At the r²SCAN level, tetragonal Sn₄Rh (P4/nbm, #125) shows a total magnetic moment per atom of 0.00 Bohr magnetons per atom.
According to r²SCAN, tetragonal Be₅NiCo₂ (P4/mmm, #123) has an elastic shear modulus of 132 GPa and a Young's modulus of 319 GPa.
At the r²SCAN+rVV10 level, monoclinic TiCrF₅ (C2/c, #15) shows a D_calc of 3.48 g/cm3, an energy above the convex hull of competing phases of 41 meV atom⁻¹ and an atomisation energy per atom of 5.12 eV per atom.
According to HSE06, triclinic Ir₂TeI₄ (P1̄, #2) has a calculated E_gap of 1.89 eV.
At the r²SCAN+rVV10 level, monoclinic TeI₆ (P2₁/m, #11) shows an average volume per atom of 46.8 Å³ per atom.
According to r²SCAN, trigonal TcRuBiO₆ (P312, #149) has an E_f of -1.36 eV per atom.
At the r²SCAN level, tetragonal Al₅Ni₂Hf (I4/mmm, #139) shows an elastic shear modulus of 94.4 GPa and a Young's modulus of 230 GPa.
According to r²SCAN+rVV10, tetragonal BiMnK (P4/nmm, #129) has a D_calc of 5.48 g/cm3, an energy above the convex hull of competing phases of -77 meV atom⁻¹ and an atomisation energy per atom of 2.71 eV per atom.
At the r²SCAN level, orthorhombic CoVTiB₂ (Cmmm, #65) shows a max. atomic moment of 1.58 μ_B, a μ_0M_s of 0.44 T, an abs(P(EF)) of 53 % and a FM stabilisation energy against the most favourable competing order of 44 meV per magnetic atom.
According to r²SCAN, hexagonal In₂ZnEu₂Li (P6̄m2, #187) has a total magnetic moment per atom of 0.00 Bohr magnetons per atom.
According to r²SCAN+U, AgCoF5 (C2/m) has an E_f of -1.78 eV per atom.
According to r²SCAN with independent particles and HSE06's gap, AlSiP (Pnma) (gap: HSE06, wavelength: 589, thickness: 500) has an independent-particle electronic dielectric constant of 8.95.